Al4N3P (space group Pm, monoclinic) | PET-OMat-S (machine-learned potential) | shear modulus (Hill average) 86.55 GPa | Young's modulus (Hill average) 216.6 GPa | Poisson's ratio (Hill average) 0.251 | Vickers hardness (empirical estimate) 13.07 GPa | longitudinal speed of sound in a polycrystal 9.394 km/s | transverse speed of sound in a polycrystal 5.415 km/s
Ba3La4O9 (space group R-3, rhombohedral) | DFT-r2SCAN | lowest optical phonon at the zone centre (negative if imaginary) -185.0 cm⁻¹ | mean electronic relative permittivity 4.010 | long-wavelength refractive index (mean over directions) 2.002 | birefringence (extraordinary less ordinary index) 0.020
Cd5HgS4Te2 (space group P3m1, trigonal) | PET-OMat-S (machine-learned potential) (remark: without LO-TO splitting) | highest zone-center phonon frequency 273 cm-1
ScTaB2 (space group Amm2, orthorhombic) | DFT (LDA) | volume 11.6 Å³/atom
ZrAuRh (space group I4mm) | MS-B86bl | volume 17.4 Å³/atom
LaAu2AgGa2 (space group P-3m1) | DFT-r2SCAN | volume 20.6 Å³/atom
ZnSbS (space group Pmn21, orthorhombic), fixed CoSbS cell | DFT-HSE06 | density of states within about 0.2 eV of the Fermi level 0.275 states/eV per atom
W3Te4 (space group P63/m, hexagonal), uniaxial strain ε = -3% along [1-100] | DFT-PBEsol | lowest optical phonon at the zone centre (negative if imaginary) 51.15 cm⁻¹